Calculations on a surface Hf atom (bonded to 5 O and 2 F, and to F of the adsorbate; 1.3 Å below the adsorbate-free surface's top heavy atom) beside reacted NF3 (split into NO (with O from the slab, with no bond to the surface) and 3 × F (on Hf)) on fluorinated m-HfO$_2$(001) with 7.6 bridging F/nm² (surface coverage 0.95 nm⁻²) with r2SCAN ΔSCF on r2SCAN+rVV10 geometries (remark: its lab check passed, but had no case like this; one of several forms of this termination; the surface is metastable, as it has a lower form; its calibration, in a metal, may not carry over; other products may be lower; less sure for a transition metal in a compound) yield a BE(Hf 4f7/2) relative to E$_{vac}$ of the surface prior to adsorption (single-line experimental calibration) of 23.04 eV.